DFT results

MAB phase Mn2AlB2 in Cmmm, No. 65 was studied in r²SCAN, where its density equals 5.49 g/cm³, its cohesive energy equals 4.88 eV/atom and its states at Fermi level equals 0.36 per eV per atom.
AlSbBr6 in C2/m, No. 12 was studied in r2SCAN+D4, where its magnetic moment equals 0.00 μB per atom.
Within r2SCAN+rVV10, Cs3ThCl7 in R-3m, No. 166 is found to have a formation energy of -2.44 eV per atom.
Within r2SCAN+rVV10, AuPTe in P2_1, No. 4 is found to have a volume of 25.1 Å³ per atom.
Within GGA-PBE, Na3PO4 in Pmn2_1, No. 31 is found to have a magnetic moment of 0.00 μB per atom.
Within r2SCAN+U, Lu2CoRhO6 in P2_1/c, No. 14 is found to have a formation energy of -2.53 eV per atom.
Within r2SCAN+U, Ni3OsO6 in R3 is found to have a volume of 10.1 Å³ per atom.
Within r²SCAN, KGd4O2N3 in R-3m, No. 166 is found to have a density of 7.75 g/cm³, an energy above competing phases of 1 meV/atom and a cohesive energy of 5.93 eV/atom.
Within r²SCAN, ZrPt in Pnma is found to have a density of 12.43 g/cm³, an energy above competing phases of 16 meV/atom, a cohesive energy of 6.88 eV/atom and a states at Fermi level of 0.65 per eV per atom.
Y2Cr2O7 in I4_1/a, No. 88 was studied in HSE, where its computed least direct gap equals 2.31 eV and its density equals 5.38 g/cm³.
BaMgSe2 in R-3m, No. 166 was studied in r2SCANh, where its computed least direct gap equals 3.21 eV, its density equals 4.78 g/cm³ and its energy above competing phases equals 126 meV/atom.
Within r²SCAN, CuFe2AuTe4 in I-42m, No. 121 is found to have a density of 6.84 g/cm³, an energy above competing phases of 22 meV/atom and a cohesive energy of 3.33 eV/atom.